Computed values

At the QSGW level, CdGaSbTe (R3m) shows a computed E_gap of 0.82 eV. According to r²SCAN+rVV10, La2ScSi2 (P4/mbm, #127) has a maximum local magnetic moment of 0.14 Bohr magnetons, a Js of 0.04 T and an unsigned degree of spin polarisation at EF of 8 %. At the r2SCAN level, Rh3S8 (R-3) shows a defect-free London length λL calculated with r2SCAN, including the spin-orbit correction if any of 108 nm, a clean-limit coherence length (r2SCAN, with any SOC correction) of 700 nm, a λ⟨ω²⟩ (r2SCAN, with any SOC correction) of 375 meV² and a logarithmic average phonon frequency ω_log in r2SCAN, including any spin-orbit correction of 24.8 meV. According to r²SCAN+D4, NbSe5 (Cmcm, #63) has a ΔEf of -0.48 eV per atom. At the r²SCAN+rVV10 level, CdSbAs (R3m, #160) shows a modulus of elasticity in shear of 18 GPa and a modulus of elasticity in tension of 49 GPa. According to r²SCAN with independent particles and HSE06's gap, where absorption reaches 1 per μm, GdScO3 (Pnma, #62) has a photon energy at which the absorption coefficient reaches 1 μm⁻¹ of 6.28 eV. At the r²SCAN+rVV10 level, CuAuIn2Te2Se2 (C2, #5) shows a calculated density of 6.61 g/cm³, an energy relative to the most stable decomposition products of 69 meV/atom and an E_coh of 3.30 eV per atom. At the Boltzmann equation in r²SCAN level, Ag2SnTe2Se (Cmc21, #36) shows a r2SCAN coherence fraction κC/(κP + κC) at room temperature of 13.67 %, a ratio of maximum to minimum directional lattice thermal conductivity at room temperature from the Boltzmann transport equation with the r2SCAN functional of 1.14, a r2SCAN BTE phonon thermal conductivity κph in the direction of poorest heat conduction at room temperature of 0.60 W/(m·K), a mode-averaged phonon linewidth normalized by frequency at room temperature with the r2SCAN meta-GGA of 7.5 % and a directionally averaged lattice thermal conductivity κL at room temperature from the r2SCAN phonon BTE of 0.63 W/(m·K). At the HSE06 level, Tl2SnTe3 (Pnma, #62) shows a computed minimum direct band gap of 1.17 eV. At the r2SCAN level, the (103) surface of DyFe2B2 (I4/mmm) shows an E_vac − EF of 3.27 eV. According to r2SCAN, Sm2Sn2O7 (Fd-3m) has an ε∞ (r2SCAN) of 4.11. According to r2SCAN, BaCdSbF (P4/nmm, #129) has a compression modulus of 43 GPa. According to r2SCAN, Cu2CdSnTeS3 (Cm, #8) has a magnetization M of 0.00 μB/atom. According to r²SCAN+rVV10, the (221) surface of ZrZn (Pm-3m) has an E_surf of 2.21 J/m^2. According to r2SCAN, Rb2LiTbCl6 (Fm-3m, #225) has a ΔEf of -2.42 eV per atom. At the r²SCAN+U level, CaMg14VO16 (P4/mmm, #123) shows a r2SCAN+U BTE phonon MFP at 50% thermal conductivity accumulation at room temperature of 118.3 nm and a four-phonon contribution to the total scattering rate of heat-carrying phonons at room temperature (BTE, r2SCAN+U) of 5.0 %. At the r2SCAN level, GaHf3N2 (P63/mmc) shows a root-mean-square Fermi speed ⟨v_F²⟩^(1/2) of 3.76 10⁵ m/s, an ωp,a of 3.28 eV, a Drude plasma frequency for E ∥ b of 3.28 eV and an intraband plasma frequency for c-axis polarisation of 2.78 eV. According to r2SCAN, Tl2In17 (R-3m, #166) has a calculated density of 7.35 g/cm³, an E_coh of 2.34 eV per atom and a density of states at the Fermi energy of 0.47 per eV per atom. According to PBEsol, YTaGe (P4/nmm) has a ΔEf of -0.66 eV per atom. According to G0W0 with spin-orbit coupling, GeSi7 (P-43m, #215) has a computed E_gap of 1.09 eV. According to Boltzmann equation in the hybrid HSE06, Mn4Ta2O9 (P-3c1, #165) (remark: without scattering by spins) has a κ_lat anisotropy (most conductive over least conductive direction) at room temperature in HSE06 of 1.18, a lowest principal lattice thermal conductivity κ_lat at room temperature with the HSE06 hybrid functional of 3.58 W/(m·K) and an orientationally averaged κph at room temperature from the BTE with HSE06 force constants of 3.79 W/(m·K). At the r2SCAN level, CaTeO4 (Pbcn, #60) shows a largest eigenvalue of κ_lat (r2SCAN, phonon BTE, T = 300 K) of 7.73 W/(m·K). At the r2SCAN level, TiW7 (Im-3m, #229) shows a resistivity–mean free path product of 12.3 10⁻¹⁶ Ω m², a ρλ along the best axis of 12.3 10⁻¹⁶ Ω m², a resistivity times electron mean free path along the axis where the product is largest of 12.3 10⁻¹⁶ Ω m² and a signed spin polarisation of the current (majority +, minority −) of 0.00 %. At the the Bethe-Salpeter equation for an X-ray absorption spectrum (on r²SCAN's bands) level, MgBe2P2 (P-3m1, #164) shows a Bethe–Salpeter Be 1s photoabsorption cross section at the lowest-energy peak of 6.70 Mb.